Calculated properties

Compound  System  Method  Remark  Optical dielectric constant along the a axis  bb component of the electronic dielectric tensor  Clamped-ion dielectric constant in the c direction
rock-salt MgO with 4 B for Mg and 2 Mg vacancies in 16 formula units  lowest arrangement found, stress-free, space group Cm, pseudocubic axes a ≤ b ≤ c  DFT (PBEsol)  the same calculation in PBEsol on the r2SCAN+rVV10 structure missed its lab check; the rock-salt cell is partly reconstructed  2.84  2.84  2.87
layered perovskite Sr4Ti3O10 (Ruddlesden-Popper type) with Ca occupying 1 of the Sr sites in every 2 formula units  zero stress, P1, axes of the ideal RP cell with a ≤ b  PBEsol on r²SCAN+rVV10 geometries  this method missed its lab check  5.74  5.74  5.51
anatase TiO2 with 2 Ga for Ti and 1 O vacancy in 24 formula units  lowest arrangement found, stress-free, space group P2/m, the ideal anatase cell's axes a ≤ b  DFT (PBEsol)  the same calculation in PBEsol on the r2SCAN+rVV10 structure missed its lab check; its symmetry isn't settled  6.47  6.23  5.98
(110) superlattice composed of the perovskites SrTiO3 and SrZrO3  period of 3 + 1 cation layers, stress-free P21 structure, a ≤ b in pseudocubic notation  DFT (PBEsol)  the same calculation in PBEsol on the r2SCAN+rVV10 structure missed its lab check  5.66  5.73  5.28
perovskite-type SrHfO3 co-doped on the Sr sublattice with 1 La and 1 Li per 8 formula units  lowest in energy of the configurations tested, no applied stress, space group Pm, referred to pseudocubic axes a ≤ b ≤ c  DFT (PBEsol)  the same calculation in PBEsol on the r2SCAN+rVV10 structure missed its lab check  4.47  4.44  4.45
rock-salt SrO with 4 Ba for Sr in 16 formula units  one quasi-random cell, stress-free, space group P1, pseudocubic axes a ≤ b ≤ c  DFT (LDA)  the same calculation in PBEsol on the r2SCAN+rVV10 structure missed its lab check  4.00  4.00  4.01
anatase TiO2 co-doped with 1 Bi substituting for Ti and 1 interstitial H per 16 formula units  lowest-energy configuration found, zero stress, space group Pm, axes of the ideal anatase cell with a ≤ b  DFT (LDA)  the same calculation in PBEsol on the r2SCAN+rVV10 structure missed its lab check  6.84  6.62  6.17
(K,Nb)-substituted perovskite CaTiO3 with 1 K_Ca and 1 Nb_Ti in a 8-f.u. cell  single stress-free SQS cell, P1, axes apc ≤ bpc ≤ cpc  PBEsol on r²SCAN+rVV10 geometries  this method missed its lab check  6.19  6.08  6.09
perovskite-type SrZrO3 in which lanthanum replaces 1 of the strontium atoms and nitrogen replaces 1 of the oxygen atoms in 8 formula units  lowest in energy of the configurations tested, no applied stress, space group Pm, referred to pseudocubic axes a ≤ b ≤ c  PBEsol on r²SCAN+rVV10 geometries  this method missed its lab check  4.87  4.85  4.98
anatase-type TiO2–SiO2 superlattice with (100) stacking  2 and 1 cation planes in turn, stress-free, space group P1, the ideal anatase cell's axes  DFT (LDA)  the same calculation in PBEsol on the r2SCAN+rVV10 structure missed its lab check  5.44  5.54  5.12
TiO2:Ga,Mo (rutile, 2 Ga_Ti + 1 Mo_Ti in 16 f.u.)  energetically lowest arrangement found, zero-stress geometry, Fmm2, a_rutile ≤ b_rutile (ideal rutile cell)  DFT (LDA)  the same calculation in PBEsol on the r2SCAN+rVV10 structure missed its lab check  7.05  7.05  8.30
perovskite-type SrHfO3 co-doped on the Sr sublattice with 1 Bi and 1 Li per 8 formula units  lowest in energy of the configurations tested, no applied stress, space group Pm, referred to pseudocubic axes a ≤ b ≤ c  PBEsol on r²SCAN+rVV10 geometries  this method missed its lab check  4.60  4.55  4.58